Calculations on the complex formed by a Ta substitutional on Hf and a C substitutional on O in monoclinic HfO2 (P21/c, No. 14) (net charge -1, oxygen site of coordination number 4, defect symmetry C1) with RPBE at r²SCAN's lattice yield a length of the defect's C-Ta bond of 1.964 Å.